{"formula": "MoReS₄", "case": "two-dimensional (2D) nanosheet, -1.5% biaxial strain in its plane", "xc": "r2SCAN+SOC", "workfunction [eV]": 4.54}
{"formula": "HfTiS₂Se₂", "case": "two-dimensional (2D) nanosheet, +1% biaxial strain in its plane", "xc": "DFT-PBEsol", "workfunction [eV]": 5.53}
{"formula": "ordered TiS₀.₅Se₁.₅", "case": "two-dimensional (2D) nanosheet, -1.5% uniaxial strain in its plane, at right angles to a shortest lattice vector", "xc": "DFT (LDA)", "workfunction [eV]": 5.57}
{"formula": "V₃Se₄S₂", "case": "two-dimensional (2D) nanosheet", "xc": "DFT-PBE", "workfunction [eV]": 5.05}
{"formula": "ordered WS₀.₅Se₁.₅", "case": "two-dimensional (2D) nanosheet", "xc": "RPBE", "workfunction [eV]": 5.04}
{"formula": "FeSe", "case": "two-dimensional (2D) nanosheet", "xc": "WC", "remark": "doubtful", "workfunction [eV]": 4.41}
{"formula": "NbTe₂", "case": "two-dimensional (2D) nanosheet", "xc": "SCAN", "workfunction [eV]": 4.67}
{"formula": "NbWMo₂S₅Se₃", "case": "two-dimensional (2D) nanosheet, +2% biaxial strain in its plane", "xc": "vdW-DF-cx", "remark": "doubtful", "workfunction [eV]": 5.76}
{"formula": "LaI₂", "case": "two-dimensional (2D) nanosheet", "xc": "DFT (LDA)", "workfunction [eV]": 4.02}
{"formula": "WHfS₄", "case": "two-dimensional (2D) nanosheet, on the lattice of WMoS4", "xc": "DFT-PBE", "workfunction [eV]": 5.86}
{"formula": "TaSe2", "case": "sheet", "xc": "DFT-PBE", "workfunction [eV]": 4.65}
{"formula": "HfSnSe₄", "case": "two-dimensional (2D) nanosheet, on the lattice of HfSnS4", "xc": "WC", "workfunction [eV]": 5.48}